DFT results

Compound & Space group & Theory & Remark & Formation energy [eV/atom] \\
\hline
cadmium manganese telluride (Cd2MnTe3) & P63mc & MACE-MPA-0 (machine-learned potential) & not the ground state & -0.4 \\
Hg4MgSSe4 & R3m & HSE06 & - & -0.5 \\
Al3In2P4Sb & R3m & SevenNet-l3i5 (machine-learned potential) & - & -0.3 \\
Ca2TiSnO6 & Fm-3m & mBEEF & - & -2.9 \\
magnesium tantalum niobium nitride (Mg3TaNb2N6) & C2/m & PET-OMat-S (machine-learned potential) & - & -1.1 \\
SnPbSeTe & R3m & PET-OMAD-S (machine-learned potential) & - & -0.4 \\
In3Ir3ZrHf2Mg3 & Imm2 & LDA & doubtful: it includes the strain energy of another functional's geometry & -0.5 \\
MgScIrPt & P4mm & RPA@r²SCAN & - & -0.9 \\
intermetallic SrZn2Al2 & I4/mmm & HSE06 & doubtful: it includes the strain energy of another functional's geometry & -0.3 \\
GaLiSeS & I212121 & rSCAN & - & -1.1 \\
Pb2Sn2SSe2Te & Pmm2 & LDA & doubtful: it includes the strain energy of another functional's geometry & -0.4 \\
InTl4P3S3 & Pmm2 & r2SCAN & - & -0.1 \\
tin aluminum niobium oxide (Sn2AlNbO6) & Pmm2 & r2SCAN & - & -2.3 \\
Al4InN2As3 & I-4m2 & PBEsol & - & -0.4 \\
intermetallic Zr3Sn & Pmmn & optB86b-vdW & doubtful: it includes the strain energy of another functional's geometry & -0.4 \\
intermetallic MgScZr2 & Pmm2 & PBEsol & - & 0.0 \\
MgGe2O5 & Cmcm & r²SCAN+D3(BJ)-ATM & - & -2.1 \\
FeGa2S4 (iron thiogallate) & P-42m & r2SCAN & not the ground state & -0.8 \\
zinc gallium sulfide (Zn5Ga2S8) & I-4m2 & LDA & doubtful: it includes the strain energy of another functional's geometry & -0.9 \\
intermetallic Sc2ZrZn & P4mm & HSE06 & doubtful: it includes the strain energy of another functional's geometry & -0.2 \\
PbSWO6 & P3 & HSE06 & - & -1.6 \\
ThSi2-type BaGe2 & I41/amd & HSE06 & doubtful: it includes the strain energy of another functional's geometry & -0.5 \\
Rb2MnCl4 (rubidium tetrachloromanganate(II)) & I4/mmm & r²SCAN+rVV10 & doubtful: it includes the strain energy of another functional's geometry & -2.1 \\
ZrTa2MoB4 & Pmm2 & r2SCAN & - & -0.8 \\
barium thorium fluoride (BaThF6) & Fm-3m & optB86b-vdW & doubtful: it includes the strain energy of another functional's geometry & -4.1 \\
Ga3AlNAs3 & Pmm2 & HSE06 & doubtful: it includes the strain energy of another functional's geometry & -0.4 \\
intermetallic TiAu3 & Pm-3m & MACE-MPA-0 (machine-learned potential) & - & -0.1 \\
Co2SiGe2 & P-3m1 & BLYP & - & 0.1 \\
GaSbO3 & R3m & MACE-MPA-0 (machine-learned potential) & - & -1.6 \\
InBr2Cl & C2 & SevenNet-l3i5+D3(BJ) (machine-learned potential) & - & -1.1 \\
Pb5Ge2S5Se2 & R3m & r2SCAN & - & -0.5 \\
V2TiS4Se2 & P-3m1 & HSE06 & doubtful: it includes the strain energy of another functional's geometry & -1.1 \\